F-decorated O vacancy near the interface of amorphous HfO2 on amorphous In3GaZn2O8, a-In3GaZn2O8 side of interface 1, d = 2.9 Å by DFT (r2SCAN) (remark: one site in one model; shallow levels aren't counted) => q for E_VBM ≤ EF ≤ E_CBM in a-In3GaZn2O8 1 e
near-interfacial H_i defect in an a-Al2O3/a-In3GaZn2O8 stack, within amorphous In3GaZn2O8, 0.5 Å off interface 1, attached to 1 O in charge state q = +1, to 1 Ga and 1 Zn in charge state q = -1 by DFT (r2SCAN) (remark: one site in one model; shallow levels aren't counted) => q for E_VBM ≤ EF ≤ E_CBM in a-In3GaZn2O8 1 e